1. F-doped silicon oxide (SiOF) with 7 at.% F (amorphous Si36F8O68 model), one NH3 molecule: transition-state theory on rev-vdW-DF2 on r²SCAN+rVV10 geometries (remark: not checked against measurements; the glass is a bond-switching model; uncertain by an order of magnitude or more; a real film may be far more permeable; in some cells a lower path may be missing) log10 of the permeability in mol/(m s Pa) (dilute gas, 200 °C, median over 5 cells) -19.5, log10 of the permeability in mol/(m s Pa) (dilute gas, 400 °C, median over 5 cells) -18.4, log10 of the permeability in mol/(m s Pa) (dilute gas, 900 °C, median over 5 cells) -17.1
2. amorphous HfO2 with 6.7 OH per nm², reaction [C6H6N]* + MoCl5 → Cl* + [C6H6N]MoCl4 at a full inhibitor layer of aniline (bound by aniline + OH* → C6H6N* + H2O; 4.2 per nm²), 1.19 nm² cell: r²SCAN+rVV10 (remark: not checked against measurements; from a constrained structure, not a true saddle; one patch of a glass that a learned potential made; the adsorbed precursor is ionized, so this holds only at about one per cell) activation barrier (from the adsorbed state) 0.97 eV